Simulation summary

When LuNbO₄(010) (C2/c) covered by In₂O₃(100) (Ia3̄) is calculated with r2SCAN+rVV10 with HSE06 band edges, the valence offset (film less substrate) is 0.32 eV and the conduction offset (film less substrate) is -2.28 eV. When WS₂(0001) (P6₃/mmc) covered by YScO₃(110) (Pnma) is calculated with r2SCAN+rVV10 with HSE06 band edges, the valence offset (film less substrate) is -0.64 eV and the conduction offset (film less substrate) is 4.16 eV. When GaAs(111)B (F4̄3m) covered by InP(111)A (F4̄3m), lattice match 3 is calculated with r2SCAN+rVV10 with dielectric-dependent hybrid r2SCAN band edges (remark: not checked against measurements), the valence offset (film less substrate) is -0.29 eV and the conduction offset (film less substrate) is -0.10 eV. When the interface of InP with GaAs is measured, the conduction band offset is 0.43 eV (in size). When MgSiN₂(100) (Pna2₁) covered by Ca₂SnO₄(101) (Pbam) is calculated with r2SCAN+rVV10 with HSE06 band edges, the valence offset (film less substrate) is -0.98 eV and the conduction offset (film less substrate) is -2.09 eV. We ran r2SCAN+rVV10 with HSE06 band edges on P63/mmc InSe(0001) on C2/c LaNbO4(22-1) and found that its valence offset (film less substrate) is 1.99 eV and its conduction offset (film less substrate) is -2.15 eV. We ran r2SCAN+rVV10 with HSE06 band edges on P42/mnm NiF2(100) on Fm-3m GeTe(100) and found that its valence offset (film less substrate) is -4.36 eV and its conduction offset (film less substrate) is 1.35 eV. We ran r2SCAN+rVV10 with HSE06 band edges on ZnTe(110) (F4̄3m) covered by AlSb(110) (F4̄3m) and found that its valence offset (film less substrate) is 0.47 eV. We ran r2SCAN+rVV10 with HSE06 band edges on P-3m1 CaO2H2(0001) on Imma Zn2SnO4(101) [spinel (111)] and found that its valence offset (film less substrate) is -1.54 eV and its conduction offset (film less substrate) is 1.79 eV. We ran r2SCAN+rVV10 with HSE06 band edges on NaTmS₂(101̄4) (R3̄m) covered by ZnAl₂Se₄(001) (I4̄) (remark: 4f levels left out) and found that its valence offset (film less substrate) is 0.88 eV and its conduction offset (film less substrate) is 0.94 eV. We ran HSE on F-43m AlAs(110) on I-42d AgInS2(110), fit 2 (remark: this method missed its lab check) and found that its valence offset (film less substrate) is 0.36 eV and its conduction offset (film less substrate) is 0.88 eV. We ran r2SCAN+rVV10 with HSE06 band edges on P4/nmm CaHI(001) on R-3m Ba3V2O8(01-12) and found that its valence offset (film less substrate) is 0.51 eV and its conduction offset (film less substrate) is -0.92 eV. We ran r2SCAN+rVV10 with HSE06 band edges on SnO₂(110) (P4₂/mnm) covered by CaIr₂P₂(101̄0) (P3₂21) and found that its valence offset (film less substrate) is 3.16 eV and its conduction offset (film less substrate) is 0.98 eV. We ran r2SCAN+rVV10 with HSE06 band edges on I4/mmm Bi2O2Se(103) on Ia-3 AgSbF6(110) and found that its valence offset (film less substrate) is 1.65 eV. We ran r2SCAN+rVV10 with HSE06 band edges on F-43m CdS(100) on I-4 InPS4(100) and found that its valence offset (film less substrate) is -0.49 eV and its conduction offset (film less substrate) is -1.85 eV. When ZnSiAs₂(110) (I4̄2d) covered by AlInP₂(112) (P4̄m2) [zincblende (110)], lattice match 3 is calculated with r2SCAN+rVV10 (remark: not checked against measurements), the valence offset (film less substrate) is -0.46 eV and the conduction offset (film less substrate) is 0.02 eV. We ran r2SCAN+rVV10 with HSE06 band edges on Ta₂O₅(100) (C2/c) covered by La₂Pd₂O₅(110) (P4₂/m) and found that its valence offset (film less substrate) is 1.42 eV and its conduction offset (film less substrate) is -0.41 eV. When PdS(001) (P4₂/m) covered by Ca₄As₂O(001) (I4/mmm) is calculated with r2SCAN+rVV10 with HSE06 band edges, the valence offset (film less substrate) is 0.95 eV and the conduction offset (film less substrate) is 1.93 eV. When F-43m AlP(110) on I-42d CuGaSe2(110), fit 2 is calculated with r2SCAN+rVV10 (remark: this method missed its lab check), the valence offset (film less substrate) is -0.96 eV and the conduction offset (film less substrate) is 0.35 eV. We ran r2SCAN+rVV10 with HSE06 band edges on V₂MoO₈(010) (Cmm2) covered by Al₂O₃(0001) (R3̄c) and found that its valence offset (film less substrate) is 0.66 eV and its conduction offset (film less substrate) is 6.91 eV. When SnO₂(100) (P4₂/mnm) covered by CaTe(100) (Fm3̄m) is calculated with r2SCAN+rVV10 with HSE06 band edges, the valence offset (film less substrate) is 3.52 eV and the conduction offset (film less substrate) is 2.70 eV. We ran r2SCAN+rVV10 with HSE06 band edges on Cu₂CdGeSe₄(001) (I4̄2m) covered by ZnAl₂Se₄(001) (I4̄) and found that its valence offset (film less substrate) is -0.78 eV and its conduction offset (film less substrate) is 1.63 eV. When TiO₂(101) (I4₁/amd) covered by Cu₂SiS₃(010) (Cc) is calculated with r2SCAN+rVV10 with HSE06 band edges, the valence offset (film less substrate) is 2.70 eV and the conduction offset (film less substrate) is 1.61 eV. When Pnma CaSc2O4(100) on P63/mmc MoTe2(0001) is calculated with r2SCAN+rVV10 with HSE06 band edges, the valence offset (film less substrate) is -0.37 eV and the conduction offset (film less substrate) is 3.62 eV. When NiFe₂O₄(100) (Imma) [spinel (110)] covered by TiS₃(001) (P2₁/m) is calculated with r2SCAN+rVV10 with HSE06 band edges, the valence offset (film less substrate) is 0.55 eV and the conduction offset (film less substrate) is -0.88 eV.